Q: What does PBEsol give for the band of the bend of SiH bonded to two Cl and Ge (the lower in wavenumber of 2 such; one mode per cell) at the reacting site after the step SiH2Cl2(g) → SiHCl2* + H* (at the two atoms of one dimer (bare Si and bare Ge)) on clean Si(001)-(2×1) surface (2.4 nm² surface cell) (remark: not checked against measurements; the product may have lower forms)?
A: The absolute IR intensity A per cell (E-field perpendicular to the surface) is 76 km/mol.

Task: estimate the rev-vdW-DF2//r2SCAN+rVV10 result for the reaction HfCp2Me2 → C12H15Hf* + H* (by C-H scission; HfCp2Me2 = bis(cyclopentadienyl)dimethylhafnium) on W (110), bare (surface cell area 1.13 nm²) (remark: r2SCAN+rVV10 missed its lab check on barriers; a higher saddle may lie on the way; a lower path may exist; the adsorbed molecule has a nearly broken bond).
Answer: ΔE‡ (from the adsorbed state) 2.57 eV

Q: What does rev-vdW-DF2 give for the band of the bend of NH bonded to N and two Ru (the higher in wavenumber of 2 such; one mode per cell) at the reacting site after the step N2H4 → NHNH2* + H* (N2H4 dissociates at a bond to H) on Ru(0001) with no preadsorbed species (1.0 nm² surface cell) (remark: not checked against measurements; the product may have lower forms)?
A: The absolute IR intensity A per cell (E-field perpendicular to the surface) is 0.0 km/mol.

Task: estimate the PW6B95-D3(BJ)//ωB97X-D3(BJ) result for the gas-phase reaction HCl + Si(NH2)3 → H + SiCl(NH2)3 (second reactant: a molecular model of a K centre, which is a threefold Si with an unpaired electron; surface modeled: silicon nitride) (remark: not checked against measurements).
Answer: Δ‡H at 298 K (doublet PES, referenced to separated reactants) 24.8 kJ/mol

Q: What does r2SCAN with half a core hole give for a hydroxyl's O at interstitial H (charge +1) in amorphous indium-zinc oxide (1:1 In:Zn) (remark: such values missed their lab check; a learned potential made the glass; some sites aren't minima in HSE06; most sites include a lasting rearrangement of the glass)?
A: The shift in the O K-edge onset energy relative to the same atom in the defect-free structure, highest value among 15 sites is 2.74 eV, the site-to-site variation in the shift of the oxygen K-edge onset (1σ, 15 sites) is 0.45 eV, the E$_{onset}$(defect) − E$_{onset}$(defect-free) for the O K edge of the same atom, averaged over the 5 sites bound to 2 In and 1 Zn is 1.86 eV, the shift of the onset of the O K-edge absorption (relative to the same atom without the defect, mean over the 4 sites where it's bonded to 3 In) is 1.89 eV, the E$_{onset}$(defect) − E$_{onset}$(defect-free) for the O K edge of the same atom, averaged over the 3 sites bound to 1 In and 2 Zn is 2.19 eV and the shift of the onset of the O K-edge absorption (relative to the same atom without the defect, mean over the 3 sites where it's bonded to 3 Zn) is 2.01 eV.

Task: estimate the HSE06 on r2SCAN geometries result for an In atom (bonded to 6 O; 2.64 Å from the defect) at interstitial H (charge +1; as a hydroxyl; nearest metals Zn at 2.3 Å, In at 2.5 Å, Zn at 2.6 Å, In at 2.6 Å and In at 2.8 Å) in a-In–Ga–Zn–O with cation ratio In:Ga:Zn = 2:2:1 (remark: such values missed their lab check, which had only other elements; a learned potential made the glass).
Answer: C_Q(¹¹⁵In) 154 MHz

Task: estimate the RPBE ΔSCF on r2SCAN+rVV10 geometries result for an F atom (in F5Mo; bonded to Mo) of the adsorbed product of the step MoF6 → MoF5* + F* on bare (0001)-oriented cobalt surface (surface coverage 1.19 nm⁻²) (remark: not checked against measurements; the product may have lower forms).
Answer: BE(F 1s) + Φ(adsorbate-free surface) − BE(F 1s, F bonded to Mo in MoF$_{6}$ gas) -4.80 eV

Task: estimate the r2SCAN with HSE06 band edges result for Pt at the Ga position in wurtzite GaN (space group P6$_{3}$mc) (remark: spin-orbit coupling matters here, and is left out; less sure for a partly filled d or f shell; a charge may not be stable; the host's gap may be too narrow).
Answer: E(-/2-) - E$_{VBM}$ 3.10 eV and E$_{CBM}$ - E(-/2-) 0.11 eV

Task: estimate the detailed balance with unit sticking on rev-vdW-DF2 result for Cl_ad on the Al/Rh-terminated (110) facet of RhAl (remark: this method missed its lab check on binding energies).
Answer: common logarithm of the desorption rate coefficient k$_{des}$ in s⁻¹ at 200 °C -23.1, common logarithm of the desorption rate coefficient k$_{des}$ in s⁻¹ at 300 °C -16.6 and common logarithm of the desorption rate coefficient k$_{des}$ in s⁻¹ at 400 °C -12.0

Task: estimate the LAK on r2SCAN geometries result for an O atom (bonded to 2 In and 2 Ga; 2.71 Å from the defect) at interstitial H (charge -1; as H on metal; nearest metals In at 1.8 Å, Ga at 2.1 Å, Ga at 2.6 Å, Ga at 2.8 Å and Ga at 2.8 Å) in melt-quenched amorphous InGaZnO$_{4}$ (quench rate 3 K/ps) (remark: such values missed their lab check; a learned potential made the glass; usually not the lowest form at this charge; includes a lasting rearrangement of the glass).
Answer: ¹⁷O quadrupolar coupling constant C_Q -4.12 MHz

Task: estimate the scalar-relativistic CCSD(T) result for a two-atom system of uncharged Cr and Ta in free space (lowest state identified, atoms colliding head-on, vs. initial relative kinetic energy) (remark: not checked against measurements; lacks spin-orbit coupling, which matters here; less sure, as one determinant describes the pair poorly).
Answer: minimum interatomic separation R$_{min}$ in a collision at 1 eV 1.615 Å, minimum interatomic separation R$_{min}$ in a collision at 3 eV 1.534 Å and minimum interatomic separation R$_{min}$ in a collision at 10 eV 1.401 Å

Q: What does HSE06 on r2SCAN+rVV10 geometries give for wz-Ga$_{0.75}$Sc$_{0.25}$N with a cation-site B concentration of 2.08% (zero stress, single Ga$_{35}$Sc$_{12}$BN$_{48}$ SQS, homogeneous polarization switching via the nonpolar h-BN-like phase)?
A: The calculated electronic band gap (at the transition state) is 2.9 eV.

Q: What does HSE06 give for regular In-O bond near the a-Al$_{2}$O$_{3}$/a-InGaZn$_{4}$O$_{7}$ interface (2.0 Å into the amorphous InGaZn4O7 from interface 2, total charge 0, reaction: In-O + H2O → In-OH + H-O) (remark: one path at one site in one model; more than one step, with one saddle converged; not checked against measurements)?
A: The saddle-point energy relative to the neutral site and H$_{2}$O at infinite separation is 0.99 eV.

Q: What does CCSD(T)//ωB97X-D3(BJ) give for the gas-phase abstraction reaction of AlH(CH$_{3}$)$_{2}$ with NH$_{2}$ to give AlH(CH$_{2}$)(CH$_{3}$) and NH$_{3}$ (remark: the same calculation in ωB97M-V missed its lab check on activation energies)?
A: The Δ‡H at 298 K (doublet PES, referenced to separated reactants) is -32.1 kJ/mol.

Task: estimate the ωB97M-V/SMD//B3LYP-D4 result for the first transition state in the aqueous cleavage of the Si-C bond of Si(OSiH3)3-CH3 (a cluster model of a low-k organosilicate) by water (3 further explicit waters, in pure water, associative path; at this point: Si-O forms and 2 H transfers).
Answer: WBI(Si–C_leaving) 0.77, IAO-derived charge of the silicon center 1.74 e, IAO atomic charge on the departing C atom -0.90 e and Wiberg bond order of the Si–O bond being formed 0.50

Q: What does r2SCAN+rVV10 give for polar orthorhombic (Pca21) ZrO2 ((101) film at -3% biaxial strain)?
A: The calculated density is 6.243 g cm⁻³ and the effective frequency of the polar lattice vibrations is 323 1/cm.

Task: estimate the rev-vdW-DF2 result for the reaction Ru(cyclo[CCHCHCHCH])* → Ru* + cyclo[CCHCHCHCH]* on Al-terminated RuAl(100) (remark: DFT didn't follow the whole path).
Answer: length of the breaking Ru-C bond in the transition state 2.95 Å, transition-state imaginary-mode wavenumber with immobile slab atoms, sign dropped 42 1/cm, transition-state net Bader charge of the adsorbate -3.18 e and zero-point energy correction to the forward activation energy -0.07 eV

Q: What does r2SCAN+rVV10 give for threefold-coordinated Si atom bonded to two Si and one O, close to the SiO$_{2}$/Si(001) interface (1.2 Å into the Si from interface 1, total charge 0, reaction: Si-H + H2O → Si-OH + H2) (remark: one path at one site in one model; the products have a lower arrangement; not checked against measurements)?
A: The reverse energy barrier is 1.11 eV and the energy difference between final and initial states, E$_{f}$ − E$_{i}$ is 0.18 eV.

Q: What does HSE06 on r2SCAN+rVV10 geometries give for hexagonal GaN (layered, basal planes fixed flat) with 6.25% Be cation-site occupancy and a compensating N-site vacancy fraction of 2.08% (stress-free, Ga$_{45}$Be$_{3}$N$_{47}$ SQS supercell, one configuration) (remark: this method missed its lab check)?
A: The calculated electronic band gap (counting any defect levels) is 1.6 eV.

Q: What does r2SCAN+rVV10 give for Ti-doped m-HfO$_{2}$ (P21/c), 6.25 cat% Ti (polar-phase (111) in-plane lattice, ε$_{∥}$ = -2%, this phase in its lowest-energy epitaxial orientation, single quasirandom Hf$_{30}$Ti$_{2}$O$_{64}$ supercell) (remark: the monoclinic phase is strongly distorted)?
A: The mean Bader charge on Ti atoms is 2.36 e, the mean Bader charge on Hf atoms is 2.72 e and the mean Bader charge on O atoms is -1.35 e.

Q: What does ωB97M-V//ωB97X-D3(BJ) give for the gas-phase dissociation PHEt⁺ (rearranged) → PH + C2H5⁺ (remark: not checked against measurements)?
A: The E$_{diss}$ at 0 K is 2.98 eV.

Task: estimate the r2SCAN result for wz-Al$_{0.75}$Sc$_{0.25}$N with a cation-site Y concentration of 2.08% (stress-free, Al$_{35}$Sc$_{12}$YN$_{48}$ SQS supercell, one configuration) (remark: the same calculation in r2SCAN+rVV10 missed its lab check).
Answer: optical dielectric constant normal to the c-axis 4.84 and ion-clamped dielectric constant parallel to c 5.04

Q: What does PBEsol give for Ce-doped m-HfO$_{2}$ (P21/c), 6.25 cat% Ce (polar-phase (001) in-plane lattice, ε$_{∥}$ = -3%, this phase in its lowest-energy epitaxial orientation, single quasirandom Hf$_{30}$Ce$_{2}$O$_{64}$ supercell) (remark: not checked against measurements)?
A: The energy relative to the polar o-phase (Pca2_1) film is -34.0 meV per formula unit.

Task: estimate the r2SCAN result for In-substituted wurtzite ZnO (cation-site fraction 4.17%) with compensating cation vacancies (cation-site fraction 2.08%) (stress-free, Zn$_{45}$In$_{2}$O$_{48}$ SQS supercell, one configuration) (remark: not checked against measurements).
Answer: a-axis lattice parameter 3.256 Å and c-axis lattice parameter 5.196 Å